At the r2SCAN level, PtNiAl₂ [#139] shows a lattice constant a of 4.142 Å and a c-axis length of 12.33 Å.